Simulation summary

Calculations on the gas-phase reaction In(vinyl)Cl2 → InHCl2 + C2H2 with r2SCAN-D4//PBE0-D3(BJ) (remark: not checked against measurements) yield an enthalpy of activation, ΔH‡, at T = 298 K for one step of 248.1 kJ mol⁻¹.